1. delta-WN in P-6m2: PET-OMAD-S (machine-learned potential) energy of formation -0.3 eV per atom [experiment: formation enthalpy -24.5 kJ/mol (δ, WC-type, 298 K)]
2. Ba2CoO6Os in No. 225: WC (remark: not the ground state; doubtful: it includes the strain energy of another functional's geometry) energy of formation -1.9 eV per atom
3. Y3TiO in Pm-3m: r²SCAN energy of formation -1.2 eV per atom
4. In5Ga2P5As2 in Imm2: r²SCAN energy of formation -0.4 eV per atom
5. Ba2CaO6Tc in No. 87: r²SCAN energy of formation -2.7 eV per atom
6. Ni3O8Sr2 in No. 12: BEEF-vdW (remark: doubtful: it includes the strain energy of another functional's geometry) energy of formation -1.4 eV per atom
7. Cu2SnTe3 in No. 36: GGA-PBEsol energy of formation -0.1 eV per atom [experiment: Cu2SnTe3 (phase not stated): formation enthalpy -118.7 kJ/mol, or -0.205 eV/atom (298 K, EMF)]
8. zinc aluminum telluride in No. 111: r²SCAN+rVV10 (remark: doubtful: it includes the strain energy of another functional's geometry) energy of formation -0.5 eV per atom
9. As4Ga3In4Sb3 in No. 160: MACE-MPA-0 (machine-learned potential) energy of formation -0.2 eV per atom
10. NiAg7 in Fm-3m: GGA-PBEsol energy of formation 0.1 eV per atom
11. Rb2PbHfSe4 in P2/m: PET-OMat-S (machine-learned potential) energy of formation -1.1 eV per atom
12. C2CoNi4RuZn2 in No. 139: PET-OMat-S (machine-learned potential) energy of formation -0.1 eV per atom
13. Cr2MoTi2W in No. 12: r²SCAN energy of formation 0.1 eV per atom
14. W6NiGa in Pm-3: SevenNet-0 (machine-learned potential) energy of formation -0.1 eV per atom
15. KHgTlCl6 in P312: r²SCAN energy of formation -1.1 eV per atom
16. Cd2MgTe3 in No. 8, Cm configuration: HSE energy of formation -0.7 eV per atom